Compound & Symmetry & Functional & Formation energy [eV per atom] \\
\hline
Pb7SnRu & P-6, No. 174 & MACE-MPA-0 (machine-learned potential) & 0.12 \\